the reaction NiCp2* → Ni(cyclo[CCHCHCHCH])(Cp)* + H* on Ni/Si-terminated NiSi(111) precovered with 2.6 N(CH3)2 per nm² (1.54 nm² cell) was studied in RPBE//rev-vdW-DF2 (remark: the reactant is unbound in this method, so this means little), where its activation barrier from the adsorbed reactant equals 0.83 eV.

Within harmonic transition-state theory on rev-vdW-DF2, the reaction MoH2(EtCp)2* → MoH2(cyclo[C(CH2CH2)CHCHCHCH])(EtCp)* + H* on Mo(110) (remark: this method missed its lab check on barriers; an adsorbate's ring lies on the surface, and has nearly left its metal; it probably has a faster way to split) is found to have a log10 of the forward rate constant in s⁻¹ (200 °C) of 6.3, a log10 of the forward rate constant in s⁻¹ (300 °C) of 7.4, a log10 of the forward rate constant in s⁻¹ (400 °C) of 8.1 and a log10 of the backward rate constant in s⁻¹ (300 °C, per site at unit coverages) of 2.9.

the gas-phase reaction Hf(MeCp)2(CH3)2 + Si(NH2)4 → Hf(MeCp)(CH3)2(NH2) + Si(NH2)3(cyclo[C(CH3)CHCHCHCH]) (second reactant: a molecular model of an amino group; surface modeled: silicon nitride) was studied in PW6B95-D3(BJ)//ωB97X-D3(BJ) (remark: not checked against measurements), where its reaction enthalpy at 298 K equals 166.5 kJ/mol.

Substitutional Cd solute on the Ag site at a coherent (111) twin boundary in Ag [Fm-3m, no. 225] was studied in r²SCAN (VASP) (remark: not checked against measurements), where its segregation energy (on the site nearest the fault plane, negative if bound) equals -0.011 eV.

Co(acac)3 adsorbed on Co/Si-terminated CoSi(100) precovered with 2.6 CH3 per nm² (1.56 nm² cell, acac: acetylacetonate) was studied in rev-vdW-DF2 (remark: this method missed its lab check on clean surfaces), where its adsorption energy (negative if bound) equals -1.84 eV and its change in adsorption energy from the clean surface (positive if weaker) equals 0.32 eV.

Within PBE0-D3(BJ)//ωB97X-D3(BJ), the ligand redistribution Co(CH2CHCH2)(CO)3(g) + Al(C2H5)3(g) → Co(C2H5)(CO)3(g) + Al(CH2CHCH2)(C2H5)2(g) (remark: not checked against measurements) is found to have a reaction enthalpy at 298 K of 63.1 kJ/mol.

Ru on Pb's site in galena (PbS) [Fm-3m] was studied in r²SCAN+rVV10 with HSE06 band edges (remark: this method missed its lab check on levels), where its zero phonon line (hole capture at charge 0) equals 0.58 eV, its relaxation energy (hole capture at charge 0) equals 0.17 eV and its emission width at 300 K (hole capture at charge 0) equals 0.22 eV.

Within HSE06, the La-Sc pair (La_Zr–Sc_Hf) in hafnium zirconium oxide HfZrO4 [Pc, no. 7] (ordered phase of the alloy, minimum-energy defect configuration at each q) (remark: the pair may not be bound; not checked against measurements) is found to have a relaxation volume (charge -2, Fermi level at the valence band top) of 14.6 Å³, a relaxation volume (charge -2, Fermi level at the conduction band bottom) of 11.1 Å³, a slope of the formation energy with tensile biaxial strain in the (001) plane (charge -2, Fermi level at the valence band top) of -247 meV/% and a slope of the formation energy with tensile strain under uniaxial stress along [100] (charge -2, Fermi level at the valence band top) of -25 meV/%.

Within r²SCAN+rVV10, O3 on clean Nb(110) (coverage 0.81 per nm², reacted: split into 3 × O (on Nb), 2 O-O bonds opened) is found to have a net Bader charge on the adsorbate's original atoms of -3.73 e and a work function change on adsorption of -0.17 eV.

diamond (Fd-3m) with Ge on 0.781% of the C sites (1.4×10²¹ cm⁻³) (periodic array of neutral dopants, at the undoped r2SCAN lattice, no spin-orbit coupling) was studied in r2SCAN (remark: not checked against measurements), where its band velocity relative to the undoped band's (corrected for the array's band folding, conduction band, at the level that one electron per dopant would reach) equals 1, its spectral weight kept by the unfolded band (conduction band, at the level that one electron per dopant would reach) equals 93 %, its share of the band on Ge (conduction band, at the level that one electron per dopant would reach) equals 1.3 % and its share of the band on the replaced atom before doping (conduction band, at the level that one electron per dopant would reach) equals 0.8 %.

Within PBE0-D3(BJ) on r²SCAN+rVV10 geometries, the reaction Se-Se + H2 → Se-H + H-Se of one molecule with one Se-Se bond in amorphous As2Se3 (at one 2.37 Å bond picked for a low transition state, with the attacked Se bonded to 1 Se and 1 As, and the leaving Se to 1 Se and 1 As at an angle of 86° to the bond) (remark: barely checked against measurements; a learned potential made the glass; other bonds change too; probably about 0.2 eV too low, to judge by coupled cluster on molecules) is found to have a transition-state energy (relative to the free gas and the empty glass) of 1.31 eV and an activation barrier (from the molecule's lowest state beside the bond) of 1.35 eV.

Within HSE06 on r²SCAN geometries, an In atom (bonded to 5 O; 3.67 Å from the defect) at an O vacancy (charge 0; the missing O was bonded to 1 In and 2 Ga; nearest metals Ga at 1.4 Å, In at 1.7 Å, Ga at 2.6 Å, Ga at 3.5 Å and Ga at 3.5 Å) in amorphous In-Ga oxide (In:Ga = 1:5) (remark: such values missed their lab check, which had only other elements; a learned potential made the glass; includes a lasting rearrangement of the glass) is found to have a quadrupole coupling C_Q of ¹¹⁵In of 169 MHz.

A free-standing [100] nanowire (d = 1.49 nm) of Al-Hf compound Al3Hf [I4/mmm, no. 139] (Al3Ti-type (D022), 40 atoms per axial period, composition Al30Hf10) was studied in PBEsol + non-self-consistent spin-orbit coupling on rescaled r²SCAN geometries (remark: partly reconstructed from the ideal cut; functionals differ widely on its moments; run without spin, though it may be magnetic), where its density of states at the Fermi level equals 0.658 states/(eV atom).

An O atom (bonded to 4 Zn; 2.55 Å from the defect) at an O vacancy with one H 2.3 Å away (charge -1; as H on metal; the missing O was bonded to 1 In and 3 Zn; the metals nearest to the vacant site are In at 1.5 Å, Zn at 1.7 Å, Zn at 1.9 Å, Zn at 2.4 Å and Zn at 3.4 Å) in amorphous In-Zn mixed oxide with a molar In-to-Zn ratio of 1:1 was studied in LAK on r²SCAN geometries (remark: such values missed their lab check; a learned potential made the glass; it may ionize in a larger cell; metals trap two of the electrons, and in HSE06 such forms are almost never as stable as charge +1), where its quadrupole coupling C_Q of ¹⁷O equals -1.85 MHz.

Within PBEsol on HSE06 geometries, an N dangling bond (backed by two Si) (charge -1; 3.5 Å into the amorphous Si3N4 from the interface at the N face (000-1) of Al0.25Ga0.75N; nearest its centre are N at 0.0 Å, Si at 1.6 Å and Si at 1.7 Å) in a stack of Si3N4 on the polar faces of Al0.25Ga0.75N (remark: atoms' shifts narrowly missed their lab check; one small model of the interface) is found to have an initial-state N 1s binding-energy shift caused by the defect (one atom 0.0 Å from the defect's centre) of -2.00 eV, an initial-state Si 2p binding-energy shift caused by the defect (one atom 1.6 Å from the defect's centre) of -1.17 eV, an initial-state Si 2p binding-energy shift caused by the defect (one atom 1.7 Å from the defect's centre) of -0.96 eV, an initial-state N 1s binding-energy shift caused by the defect (mean over 2 atoms 2.6 Å from the defect's centre) of -0.61 eV, an initial-state N 1s binding-energy shift caused by the defect (one atom 2.7 Å from the defect's centre) of -0.73 eV and an initial-state N 1s binding-energy shift caused by the defect (mean over 2 atoms 2.8 Å from the defect's centre, the lower in value of 2 sorts there) of -0.72 eV.

the decomposition of surface-bound CH3CH2CH3 to surface-bound CH3CH2CH2 and H on Si-terminated ZrSi2(021) (c < a < b) was studied in harmonic transition-state theory on optB88-vdW//rev-vdW-DF2 (remark: the same calculation in rev-vdW-DF2 missed its lab check on barriers; the barrier may be too low, as DFT didn't follow the whole path), where its log10 of the forward rate constant in s⁻¹ (200 °C) equals -1.1, its log10 of the forward rate constant in s⁻¹ (300 °C) equals 1.1, its log10 of the forward rate constant in s⁻¹ (400 °C) equals 2.7, its log10 of the backward rate constant in s⁻¹ (300 °C, per site at unit coverages) equals -4.3 and its log10 of the reaction probability per collision from the gas (300 °C) equals -11.1.

Within r2SCAN, InSb (space group F-43m) doped with 2.3×10²⁰ cm⁻³ Se occupying 1.56% of the Sb sublattice (regular array of uncharged dopant atoms, r2SCAN+rVV10-optimized cell of the undoped host, spin-orbit effects omitted) (remark: the same calculation in HSE06 missed its lab check) is found to have a rise of the absorption edge (undoped host with as many electrons in rigid bands) of 0.889 eV, an optical effective mass (undoped host with as many electrons in rigid bands) of 0.161 m_e and a unscreened plasma energy (undoped host with as many electrons in rigid bands) of 1.39 eV.

gaseous [InCl3]2 (name: indium trichloride dimer) was studied in G0W0@ωB97X-D3(BJ)//ωB97X-D3(BJ), where its binding energy of occupied level 1 (counted from the highest, with levels of like energy grouped) equals 12.1 eV.

Within HSE06 ΔSCF on r²SCAN+rVV10 geometries, a Mo atom (bonded to 6 F, and to O of the surface) of intact adsorbed MoF6 on amorphous HfO2 bearing 6.7 fluorine atoms per square nanometer (adsorbed at a surface density of 0.84 × 10¹⁴ per cm²) (remark: its lab check passed, but had no case like this; one small patch, and a learned potential made the glass; the surface is metastable, as it has a lower form; its calibration, in a metal, may not carry over; a bond of the surface opens; less sure, as electrons probably drifted into a level that the hole pulls down; functionals disagree widely; less sure for a transition metal in a compound) is found to have a core-level Mo 3d5/2 binding energy (from the vacuum level of the adsorbate-free surface, calibrated to one measured line) of 241.25 eV.

Within r2SCAN, a Ga atom (bonded to 5 O; 3.71 Å from the defect) at an O vacancy holding one H (charge -1; as H on metal; the missing O was bonded to 3 Ga; nearest metals Ga at 1.7 Å, Ga at 1.7 Å, Ga at 2.0 Å, Ga at 3.3 Å and Ga at 3.3 Å) in glassy Ga2O3 (remark: such values missed their lab check; a learned potential made the glass; metals trap two of the electrons) is found to have a quadrupole coupling C_Q of ⁷¹Ga of 19.8 MHz and a field-gradient asymmetry η of 0.70.

an As dangling bond (backed by two Ga and one Al) with added Cl near the interface of Al2O3 on As-terminated GaAs(001) (1.0 Å into the GaAs from interface 2, the lower As-terminated (001) face of GaAs against Al2O3) was studied in HISS (remark: one site in one model; the site was built around H, so may be tight; a lower structure may be missing; the passivant also bonds to other atoms; not checked against measurements), where its binding energy (positive if bound) relative to a free Cl atom (Fermi level at the VBM of GaAs) equals 0.88 eV, its binding energy (positive if bound) relative to a free Cl atom (Fermi level at mid-gap of GaAs) equals 1.69 eV and its binding energy (positive if bound) relative to a free Cl atom (Fermi level at the CBM of GaAs) equals 1.78 eV.

Within r2SCAN, an O atom (bonded to 1 In and 2 Ga; 2.87 Å from the defect) at an O vacancy with one H 2.1 Å away (charge -1; as H on metal; the missing O was bonded to 2 Ga and 1 Zn; the metals nearest to the vacant site are Ga at 1.6 Å, Zn at 1.9 Å, Ga at 1.9 Å, Ga at 2.7 Å and Zn at 3.4 Å) in amorphous multicomponent oxide with In, Ga and Zn cations in a mole ratio of 2:1:1 (remark: not checked against measurements; a learned potential made the glass; it may ionize in a larger cell; metals trap two of the electrons, and in HSE06 such forms are almost never as stable as charge +1; without the cell's charged background, about 0.2 eV higher per unit of positive charge; with the core hole its sign may differ) is found to have an initial-state O 1s binding-energy shift (relative to its element's mean in the defect-free film) of 0.16 eV and an initial-state O 1s binding-energy shift (relative to the same atom without the defect) of 0.32 eV.

A Cl atom (in ClMoO2; bonded to Mo) of the adsorbed product of the step MoO2Cl2 → MoO2Cl* + Cl* on W(110), with half a layer of O in threefold hollows (2×1) (coverage 0.88 per nm²) was studied in r²SCAN ΔSCF on r²SCAN+rVV10 geometries (remark: its lab check passed, but had no case like this; the product may have lower forms), where its core-level Cl 2p3/2 binding energy (from the Fermi level, calibrated to one measured line) equals 198.14 eV.

Within HSE06, F on C's site next to Mg on Si's site in 4H-SiC [P63mc] (4H polytype, charge 0, spin 1/2, on the hexagonal site of C and the quasi-cubic site of Si, about C1 symmetry, nucleus: Si with 4 C at 1.86 to 1.89 Å, 2.93 Å from the atom with the most spin) (remark: this charge is never the stable one; the isotropic part lacks core polarization) is found to have an isotropic ²⁹Si hyperfine coupling a of -22.7 MHz and an axial ²⁹Si hyperfine coupling b (A∥ = a + 2b) of -1.90 MHz.

An O atom (bonded to 3 In and 1 Zn at 2.11 to 2.39 Å) in amorphous In-Zn oxide (In:Zn = 2:1) (defect-free, quenched sample 7) was studied in HSE06 on r²SCAN geometries (remark: such values missed their lab check; a learned potential made the glass), where its quadrupole coupling C_Q of ¹⁷O equals 3.17 MHz.

thermal ALD of HfSi on Si-terminated HfSi(210) (axes b < c < a) from Hf(N(CH3)2)4, then SiH3N(CH3)2 (doses: 10 Pa for 2 s then 100 Pa for 10 s, with 5 s purges) was studied in a mean-field microkinetic model on r²SCAN+rVV10//rev-vdW-DF2 (worse than guessing on published processes) (remark: this model missed its lab check; growth from the precursor alone may be false; the model has no sink for the precursor's carbon, so any that stays limits growth; saturation is unsure, as dense layers rebuild the surface; no growth of HfSi, with solid C favoured; that may be false, as this functional puts deposition too far uphill; not yet steady), where its net Hf growth per cycle (300 °C) equals 0.053 atoms/nm², its net Si growth per cycle (300 °C) equals 0.11 atoms/nm², its net Hf growth per cycle (400 °C) equals 0.00 atoms/nm² and its net Si growth per cycle (400 °C) equals 0.00 atoms/nm².

Within r²SCAN+rVV10, wz-AlN:In,La with 16.7% In and 16.7% La as percentages of all cation sites (zero pressure, one Al32In8La8N48 SQS) is found to have a volume per cation site of 25.18 Å³, a c/a ratio of 1.601 and a mean internal parameter u of 0.3820.

Within RPBE on r²SCAN geometries, a Ca-for-Si substitution in nickel silicide Ni2Si [Pnma, no. 62] (element-rich limits at μi = μi(pure element) or where a vacancy formation energy reaches zero, other compounds neglected) (remark: not checked against measurements) is found to have a solution energy (Ni-rich, Ca from bulk Ca) of 1.09 eV and a solution energy (Si-rich, Ca from bulk Ca) of 2.64 eV.

Within TASK on r²SCAN geometries, α-Ga2O3:H (R-3c) with 1.04% of O replaced by H (6.5 × 10^20 cm^-3) (periodic neutral impurities, r2SCAN lattice of the undoped host, spin-orbit coupling neglected) (remark: not checked against measurements) is found to have a Fermi level above the conduction band edge (undoped host with as many electrons in rigid bands) of 0.822 eV and a density of states at the Fermi level (undoped host with as many electrons in rigid bands) of 1.4e+21 per eV per cm³.

Within HSE06-D3(BJ)//r²SCAN+rVV10, the reaction O-H* + O-SnMe3* → (O)2SnMe2* + CH4 (later ligand exchange; following O-H* + SnMe4 → O-SnMe3* + CH4; the grafted Sn is bonded to one O of the surface) on amorphous SiO2 with 4.1 × 10¹⁴ OH groups/cm² (lateral cell size 1.45 nm²) (remark: not checked against measurements; may be largely strain; one patch of a glass that a learned potential made) is found to have a reaction energy (to the separated products) of -0.16 eV, a reaction energy (to the adsorbed products, before desorption) of -0.39 eV and a desorption energy of the gaseous product of 0.23 eV.

An O atom (of a hydroxyl; neighbours Ga at 1.84 Å (which has 4 O), Zn at 2.05 Å (4 O); H at 0.981 Å; 0.98 Å from the defect) at interstitial H (charge +1; as a hydroxyl; nearest metals Ga at 2.4 Å, Zn at 2.5 Å, Ga at 3.1 Å, Ga at 3.2 Å and Ga at 3.3 Å) in amorphous In-Ga-Zn oxide (In:Ga:Zn = 1:4:1) (1 eV broadening, energy scale calibrated to ZnO's measured peak) was studied in r²SCAN with half a core hole (remark: not checked against measurements; a learned potential made the glass; includes a lasting rearrangement of the glass), where its peak cross-section of the O K-edge absorption (1st of 2 peaks) equals 1.24 Mb and its peak cross-section of the O K-edge absorption (2nd of 2 peaks) equals 1.47 Mb.

A Ga atom (bonded to 4 O; 3.63 Å from the defect) at an O vacancy (charge 0; the missing O was bonded to 2 Ga; nearest metals Ga at 1.6 Å, Ga at 1.7 Å, Ga at 2.6 Å, In at 3.3 Å and In at 3.5 Å) in amorphous In-Ga mixed oxide with a molar In-to-Ga ratio of 1:2 was studied in HSE06 on r²SCAN geometries (remark: such values missed their lab check; a learned potential made the glass), where its quadrupole coupling C_Q of ⁷¹Ga equals 21.1 MHz.